Computed values

Calculations on a vacant As site in Be2Ge2As3P (space group C2, no. 5) (Wyckoff position 2a (0, 0.77, 0)) with DD-RSH-CAM yield a (1+/0) defect level above the top of the valence band of 0.55 eV, a (1+/0) defect level below the bottom of the conduction band of 0.79 eV, a (0/1-) defect level above the top of the valence band of 0.87 eV and a (0/1-) defect level below the bottom of the conduction band of 0.47 eV.
With r2SCAN+rVV10 with HSE06 band edges, we obtain for a vacant In site in InAlSb2 (space group P-4m2, no. 115) a (1-/2-) defect level above the top of the valence band of 0.33 eV, a (1-/2-) defect level below the bottom of the conduction band of 0.93 eV, a (2-/3-) defect level above the top of the valence band of 0.81 eV and a (2-/3-) defect level below the bottom of the conduction band of 0.45 eV.
Calculations on N substituting for O in Mg5CdO6 (space group C2/m, no. 12) (Wyckoff position 4i (0.24, 0, 0.77)) with r2SCAN with HSE06 band edges yield a (1+/0) defect level above the top of the valence band of 0.97 eV, a (1+/0) defect level below the bottom of the conduction band of 3.59 eV, a (0/1-) defect level above the top of the valence band of 1.92 eV and a (0/1-) defect level below the bottom of the conduction band of 2.63 eV.
With DFT (r2SCAN), we obtain for Y substituting for Ge adjacent to interstitial H in alpha-quartz germanium dioxide (space group P3_121, no. 152) a (1+/0) defect level above the top of the valence band of 0.44 eV.
Calculations on F substituting for O in rutile hafnium oxide (space group P4_2/mnm, no. 136) with DD-RSH-CAM (remark: further charges may be stable) yield a (1+/1-) defect level above the top of the valence band of 6.20 eV and a (1+/1-) defect level below the bottom of the conduction band of 0.67 eV.
With DD-RSH-CAM, we obtain for Mg substituting for W in 2H-tungsten diselenide (remark: further charges may be stable) a (0/1-) defect level above the top of the valence band of 0.35 eV, a (0/1-) defect level below the bottom of the conduction band of 1.17 eV, a (1-/2-) defect level above the top of the valence band of 1.18 eV and a (1-/2-) defect level below the bottom of the conduction band of 0.34 eV.
Calculations on interstitial H in GaAlN2 (space group P3m1, no. 156) with DD-RSH-CAM yield a (1+/1-) defect level above the top of the valence band of 3.33 eV and a (1+/1-) defect level below the bottom of the conduction band of 1.54 eV.
Calculations on Sn on Bi's site in CaBi2O4 (space group C2/c) (site 8f at 0.08 0.26 0.99) with hybrid DFT (HSE06) yield a (1+/0) defect level above the top of the valence band of 1.77 eV, a (1+/0) defect level below the bottom of the conduction band of 1.90 eV, a (0/1-) defect level above the top of the valence band of 1.88 eV and a (0/1-) defect level below the bottom of the conduction band of 1.79 eV.
With DD-RSH-CAM, we obtain for Mg substituting for Na in RbNaZn2P2 (space group P-3m1, no. 164) (remark: further charges may be stable) a (1+/0) defect level above the top of the valence band of 1.80 eV and a (1+/0) defect level below the bottom of the conduction band of 0.02 eV.
With DD-RSH-CAM, we obtain for Sn substituting for In in orthorhombic perovskite praseodymium indate (remark: further charges may be stable; 4f levels left out) a (1+/1-) defect level above the top of the valence band of 4.92 eV and a (1+/1-) defect level below the bottom of the conduction band of 0.33 eV.
With r2SCAN with HSE06 band edges, we obtain for vanadium substituting for Mg in Na6MgS4 (space group P6_3mc, no. 186) a (3+/2+) defect level above the top of the valence band of 0.10 eV, a (3+/2+) defect level below the bottom of the conduction band of 3.46 eV, a (2+/1+) defect level above the top of the valence band of 0.81 eV, a (2+/1+) defect level below the bottom of the conduction band of 2.75 eV, a (1+/0) defect level above the top of the valence band of 2.69 eV and a (1+/0) defect level below the bottom of the conduction band of 0.87 eV.
Calculations on Cl substituting for S in Cd3BeS4 (space group I-42m, no. 121) with hybrid DFT (HSE06) yield a (1+/0) defect level above the top of the valence band of 2.67 eV and a (1+/0) defect level below the bottom of the conduction band of 0.04 eV.